Simulation summary

Within r2SCAN, zinc-blende SrO (space group F-43m) is found to have a ΔHf of -2.77 eV/atom. In the lab, SrO (Fm-3m) shows a formation enthalpy of -589.1 kJ/mol (298 K).
Within r²SCAN+rVV10, Pt3BrCl5 (space group P1) is found to have a ΔHf of -0.51 eV/atom.
Within PBE, potassium disulfate (K2S2O7) (space group C2) is found to have a crystal density of 1.96 g/cm3, an energy above the convex hull of competing phases of 24 meV per atom and an E_coh per atom of 4.34 eV/atom. Measurements on K2S2O7 (monoclinic, C2/c) find a density of 2.512 g/cm³.
Within r2SCAN, rock-salt europium(II) oxide is found to have a largest atomic magnetic moment of 6.65 μB, a magnetic polarization J of 2.53 T, an absolute DOS spin polarization at EF of 84 % and an E(lowest non-FM order) − E(FM) of 22 meV per magnetic atom. Measurements on EuO (Fm-3m) find an ordered moment of 6.9 μB (rock salt, for Eu) and a saturation magnetisation of 2.37 T.
Within r²SCAN+rVV10, Nb9Se (space group P4/m) is found to have a ΔHf of -0.11 eV/atom.
Within r²SCAN+rVV10, α-tin monoselenide (space group Pnma) is found to have a ΔHf of -0.48 eV/atom. In the lab, it shows a formation enthalpy of -21.7 kcal/mol, or -0.471 eV/atom (298 K, hot-zone calorimetry).
Within r²SCAN+rVV10, CsCrS2 (space group Immm) is found to have a largest atomic magnetic moment of 2.40 μB, a magnetic polarization J of 0.00 T and an E(lowest non-FM order) − E(FM) of -111 meV per magnetic atom.
Within HSE06, Lu2Se3 (space group P21/m) is found to have a computed Eg (direct) of 1.60 eV.